Calculated properties

TiMo3Te8 in No. 8, Mo_Te (q = 0) defect (site 1 of 4), 24-atom cell, chemical potentials of the pure elements by r2SCAN meta-GGA (remark: doubtful: it includes the strain energy of another functional's geometry) => formation energy 3.57 eV
CuNb2O6 in P-1, (100) surface, 14.6 Å film by HSE06 hybrid DFT (remark: not the ground state) => largest on-site spin moment 0.771 μB
HfMo2O8 in No. 164, 2D form, 1 monolayer by LAK => calculated smallest direct gap 4.064 eV
YAg2In in Fm-3m, (110) surface, 7.3 Å film by MS-PBEl => calculated energy gap 0.00 eV
ordered CdSe0.8Te0.2 in No. 82 by PET-OMat-S (machine-learned potential) => elastic stiffness coefficient c44 21.28 GPa, νH 0.339, longitudinal wave speed cL in a polycrystal 3.393 km s⁻¹, transverse wave speed cT in a polycrystalline solid 1.674 km s⁻¹, Debye temperature from elastic constants 177.9 K
Mo2NiAl9 in No. 1, N_i (q = 0) defect, supercell of 36 atoms by HSE12s => D(E) averaged from about 0.4 eV below to about 0.4 eV above EF 0.256 states/eV per atom
Mg4Ga2N in I41/amd, (110) surface, 4.5 Å film by r2SCAN meta-GGA => surface energy γ 1.16 J m-2
AcHO2 in No. 4 by HISS (remark: doubtful) => hole effective mass mh* harmonically averaged over directions 1.703 m₀
Sc3GaO in P63/mmc, (10-10) surface, 21.0 Å film by HSEsol => D(E) averaged from about 0.2 eV below to about 0.2 eV above EF 0.758 states/eV per atom
Pd8ZnIn2 in No. 12, (110) facet, 3.9 Å thick film by r2SCAN meta-GGA => avg. NN distance rNN 2.648 angstrom, separation of the film's two opposite outermost atomic planes 3.094 angstrom, minimum atomic pair distance r_min 2.599 angstrom
orthorhombic MgSiN2, Mn_Mg defect, substitution level 1/8 by r2SCAN meta-GGA => lattice constant a 5.271 angstrom, b-axis length 6.457 angstrom, lattice parameter c 4.997 angstrom, mean distance between the dopant and its 4 nearest neighbours 2.115 angstrom, relative change in volume per atom 0.299 %
Ag2CdZn3Ga2S8 in P1, Cl substituting for S (site 2 of 8), 1 in 16 by r2SCAN meta-GGA => net spin magnetic moment per cell 1 μB, largest on-site spin moment 0.253 μB
BaLaCuS3 in No. 62, Zn_Cu defect, substitution level 1/8 by DFT (PBEsol) => energy of substitution 0.28 eV
CsTlF2 in No. 12, (001) facet, 16.2 Å thick film by r2SCAN meta-GGA => conduction band minimum below the vacuum level 1.59 eV
CsGaP in No. 71 by r2SCAN meta-GGA => V/N 33.1 Å³/atom
Ga4P3As in Pm, Si substituting for P (site 5 of 6), 1 in 12 by PET-OMat-S (machine-learned potential) => energy of substitution 1.40 eV
LaTaGe in P4/nmm, (100) surface, 4.0 Å film by r2SCAN meta-GGA => D(E) averaged from about 0.2 eV below to about 0.2 eV above EF 0.925 states/eV per atom
Ca2NH in Fd-3m, neutral N vacancy, 32-atom cell, from the pure elements by HSE06 hybrid DFT (remark: doubtful: it includes the strain energy of another functional's geometry) => formation energy 3.14 eV
Fe2PtNiN in No. 123, Ru_Fe defect, substitution level 1/12 by BEEF-vdW => D(E) averaged from about 0.4 eV below to about 0.4 eV above EF 0.899 states/eV per atom, spin polarisation in the vicinity of the Fermi level -50.67 %, net spin magnetic moment per cell 35.56 μB, largest on-site spin moment 2.700 μB
TiTaMo2 in No. 99, (110) facet, 6.7 Å thick film by DFT (PBEsol) => surface energy γ 2.75 J m-2
LaBiTe in No. 62, (100) facet, 8.0 Å thick film by r2SCAN+SOC => calculated energy gap 0.00 eV
NaLi2InF6 in No. 146, Pb_Li defect (site 1 of 2), substitution level 1/8 by HSE06 hybrid DFT (remark: doubtful: it includes the strain energy of another functional's geometry) => energy of substitution 5.57 eV
Mg2C3 in No. 12, Sn_Mg defect, substitution level 1/24 by HSE06 hybrid DFT (remark: doubtful: it includes the strain energy of another functional's geometry) => energy of substitution 3.47 eV
Ti3WIr2, thin (110)-oriented layer, roughly 9 Å in thickness, a {110} face of the cubic parent, outermost iridium substituted with rhodium by DFT (PBEsol) => avg. NN distance rNN 2.598 angstrom, distance between the outermost atomic planes 6.625 angstrom, separation between a replacement atom and the closest atom in the rest of the thin film 2.494 angstrom